DFT results

ωB97M-V//ωB97X-D3(BJ) gives the decomposition of gaseous SbCl3(PH3)⁻ (loosely associated fragments) into neutral SbCl2(PH3) and the Cl⁻ anion (remark: not checked against measurements) a dissociation energy at 0 K of 1.63 eV.
ωB97M-V/SMD//B3LYP-D4 gives the aqueous reaction NH2OH + Zn(OH)(OZn(OH)(H2O)2)(H2O)2 → Zn(OH)(ONH2)(H2O)2 + Zn(OH)2(H2O)2 (undissociated molecules at 1 mol/L in pure water, no explicit solvent) (remark: checked against only a few measurements) a Gibbs energy of reaction at 25 °C of 48.2 kJ/mol and an electronic energy of reaction of 67.5 kJ/mol.
HSE06 on r2SCAN+rVV10 geometries gives wz-AlN:Mg,Ta with 8.33% Mg and 4.17% Ta as percentages of all cation sites (zero stress, single Al42Mg4Ta2N48 SQS, homogeneous polarization switching via the nonpolar h-BN-like phase) (remark: not checked against measurements) a switching barrier of 172.3 meV per formula unit.
PBEsol on HSE06 geometries gives N on O's site in HfO2 (Pca21) (charge +2, spin 1/2, on the O site with 3 Hf at a mean 2.10 Å, about C1 symmetry, nucleus: O with 1 N at 1.39 Å and 3 Hf at 2.21 to 2.42 Å, 1.39 Å from the atom with the most spin) (remark: the electron may be partly the host's own) an isotropic ¹⁷O hyperfine coupling a of -4.66 MHz, an axial ¹⁷O hyperfine coupling b (A∥ = a + 2b) of -24.8 MHz, a quadrupole coupling eQVzz/h of ¹⁷O of -10.4 MHz and a net spin on the atom (in its Voronoi cell) of 0.145 electrons.
rev-vdW-DF2 gives CCC(a) → C2(a) + C(a) on the molybdenum (321) surface (remark: not checked against measurements) a reaction energy (each species adsorbed separately) of -0.41 eV.
r2SCAN meta-GGA gives an O atom (bonded to 3 Ga at 1.85 to 1.91 Å) in amorphous Ga2O3 (sample 2, generated by quenching, no defect introduced) (remark: such values missed their lab check; a learned potential made the glass) a quadrupole coupling C_Q of ¹⁷O of 5.36 MHz and a field-gradient asymmetry η of 0.36.
DFT (PBEsol) gives CaCu2Ge2 (I4/mmm) (structure optimized with r2SCAN) a ballistic conductance per area (across the (001) plane) of 0.713 ×10¹⁵ S/m², a ballistic conductance per area (across the (100) plane) of 0.542 ×10¹⁵ S/m², a ballistic conductance per area (across the (110) plane) of 0.545 ×10¹⁵ S/m², a ballistic conductance per area (across the (101) plane) of 0.579 ×10¹⁵ S/m² and a ballistic conductance per area (across the (111) plane) of 0.561 ×10¹⁵ S/m².
r2SCAN + spin-orbit coupling + Boltzmann transport with a constant relaxation time predicts that PPt5Tl (P4/mmm) (structure optimized with r2SCAN) (remark: the same calculation in r2SCAN missed its lab check on Hall coefficients for a constant mean free path; a component's sign depends on the scattering that is assumed) has an ordinary weak-field Hall coefficient at 295 K (negative if electron-like) (field along a) of 5.77 ×10⁻¹⁰ m³/C, an ordinary weak-field Hall coefficient at 295 K (negative if electron-like) (field along c) of 4.54 ×10⁻¹⁰ m³/C and an ordinary weak-field Hall coefficient at 295 K (negative if electron-like) (averaged over directions) of 5.36 ×10⁻¹⁰ m³/C.